r2SCAN meta-GGA predicts that BaZn3 [Pmmn] (remark: metallic, and in good metals electrons carry most of the heat) has a Wiedemann–Franz estimate of κe at T = 300 K of 17 W/(m·K), a ratio of bulk to shear moduli (K/G) of 2.23, a longitudinal wave velocity of 3.38 km/s, a shear wave velocity of 1.79 km/s, a mean sound velocity vm of 2.00 km/s, a Debye temperature θD of 205 K and an amorphous limit of the lattice thermal conductivity of 0.46 W/(m·K).

r2SCAN meta-GGA predicts that the Y-Au-Zn compound YAu2Zn3 [#191] (remark: metallic, and in good metals electrons carry most of the heat) has a Wiedemann–Franz estimate of κe at T = 300 K of 23 W/(m·K), a ratio of bulk to shear moduli (K/G) of 2.38, a longitudinal wave velocity of 4.09 km/s, a shear wave velocity of 2.12 km/s, a mean sound velocity vm of 2.37 km/s, a Debye temperature θD of 270 K and an amorphous limit of the lattice thermal conductivity of 0.68 W/(m·K).